DFT results

With PBEsol, we obtain for a gallium-on-silicon substitution (Ga_Si) (site 1 of 4) in SnSi4Ge5 (space group R3m) (1/16 substitution) a density of states within about 0.4 eV of the Fermi level of 0.091 states/eV per atom.

With PBEsol, we obtain for vacancy-ordered double perovskite Cs2SnBr6 (space group Fm-3m) a formation energy of -1.41 eV/atom.

With optB88-vdW, we obtain for a (001) surface slab of AuPtHf2 (thickness: approx. 13 Å, indexing: ordered cell) a density of states within about 0.2 eV of the Fermi level of 0.744 states/eV per atom.

Calculations on Ru4PdSi5 (space group P4/mmm) with HSE06 (remark: doubtful: it includes the strain energy of another functional's geometry) yield a formation energy of -0.71 eV/atom.

With TM, we obtain for a sheet of InAlS3 (space group Cmc21) (2 layers) an electron affinity of 4.40 eV.

Calculations on the B4PAs2Sb(0 1 0) surface (space group Cm) (film thickness 8.5 Å) with r2SCAN yield an ionization potential of 5.40 eV.

Calculations on Ti2ZrMoSe8 (space group C2/m) with PET-OMat-S (machine-learned potential) (remark: doubtful: it includes the strain energy of another functional's geometry) yield a formation energy of -0.96 eV/atom.

With PBEsol, we obtain for Zn8Pd6MnTi (space group I4/mmm) (remark: doubtful) a magnetic moment of 0.15 μB/atom.

Calculations on Al3Zn (space group C2/m) with HSE06 yield a calculated band gap of 0.00 eV.

With HSE06, we obtain for a tungsten-on-hafnium substitution (W_Hf) in Mo3NbHf2 (space group R-3m) (1/8 substitution) a density of states within about 0.4 eV of the Fermi level of 0.400 states/eV per atom.

With r2SCAN, we obtain for a neutral hydrogen interstitial (H_i) in NbTaN (space group P-3m1) (supercell of 24 atoms) a largest shift of a host atom of 0.034 Å.

Calculations on a neutral magnesium-on-gallium antisite defect (Mg_Ga) (14-fold site) in Ga2FeRu4Mg (space group P4/mmm) (supercell of 32 atoms) with PBEsol+DMFT (remark: not the ground state) yield a largest lasting moment of a d shell in the paramagnet of 2.322 μB and a largest instantaneous moment of a d shell of 2.630 μB.